formula, space group, case, functional, result
Si3P4, "I-43d, No. 220", -, revPBE, electronic DOS in a window of about ±0.4 eV centered on the Fermi energy 0.287 states/eV per atom
ScC2, "P6/mmm, No. 191", at the lattice parameters of ScB2, DFT-PBE, electronic DOS in a window of about ±0.2 eV centered on the Fermi energy 0.508 states/eV per atom; mean carrier speed at the Fermi energy 5.835 10⁵ m/s
Ge2BiGaTe5, "P3m1, No. 156", -, rev-vdW-DF2, atomic volume 29.0 Å³/atom
Cu4Zn, P-6m2, +3.6% shear strain between [0001] and [11-20], DFT-PBE, electronic DOS in a window of about ±0.2 eV centered on the Fermi energy 0.300 states/eV per atom; energy difference ΔE with respect to the unstrained lattice 1.131 meV atom⁻¹; tangential stress 1.040 GPa